Computed values

We ran r²SCAN+D3(BJ)-ATM on the (100) surface of Mg2CdZn2S5 (space group I-4m2) (7.8 Å film) and found that its surface energy is 0.67 J/m2.